Calculated properties

Pb2SeTe in R-3m by LDA → V/N 29.5 Å³ per atom